Calculated properties

We ran DFT (PBE) on ordered Sn0.5Si0.5C in No. 156 and found that its a-axis lattice constant is 3.347 Å and its unit-cell parameter c is 22.05 Å.